Simulation summary

Crystal; Symmetry; System; Theory; Result
AgAl₅Te₈ (silver aluminum telluride); P-42m, tetragonal; electrons as charge carriers; r²SCAN+SOC; highest power factor over relaxation time (with a coefficient of at least 100 microvolt per K, 300 K) 13 ×10¹⁰ W/(m K² s)
Cs2Pd3S4; Fmmm; electrons; HSE06+SOC; "highest power factor over relaxation time (300 K) 25 ×10¹⁰ W/(m K² s); highest power factor over relaxation time (600 K) 41 ×10¹⁰ W/(m K² s); highest power factor over relaxation time (900 K) 45 ×10¹⁰ W/(m K² s)"
Ba₂CaSnSe₄ (barium calcium tin selenide); P2/m, monoclinic; electrons as charge carriers; HSE06+SOC; "highest power factor over relaxation time (300 K) 12 ×10¹⁰ W/(m K² s); highest power factor over relaxation time (600 K) 37 ×10¹⁰ W/(m K² s); highest power factor over relaxation time (900 K) 64 ×10¹⁰ W/(m K² s)"
Hg₂Cd₂ZnTe₅ (mercury cadmium zinc telluride); I-4m2, tetragonal; electrons as charge carriers; HSE06+SOC; "highest power factor over relaxation time (300 K) 0.91 ×10¹⁰ W/(m K² s); highest power factor over relaxation time (600 K) 2.5 ×10¹⁰ W/(m K² s); highest power factor over relaxation time (900 K) 4.5 ×10¹⁰ W/(m K² s)"